Nb2Al (space group I4/mmm) / rev-vdW-DF2 / minimum optical phonon frequency ω_min at the Γ point (imaginary modes negative): 177.5 cm-1
Ge3Ga3Sb3SeS2 (space group P31m), +1% uniaxial strain parallel to [11-20] / r2SCAN+D3(BJ) / minimum optical phonon frequency ω_min at the Γ point (imaginary modes negative): 55.99 cm-1
CdZnSe2 (space group Pmc2_1) / HSE06 / minimum optical phonon frequency ω_min at the Γ point (imaginary modes negative): 39.46 cm-1
TiPtTe4 (space group P-3m1) / r2SCAN+D3(BJ) / minimum optical phonon frequency ω_min at the Γ point (imaginary modes negative): 29.50 cm-1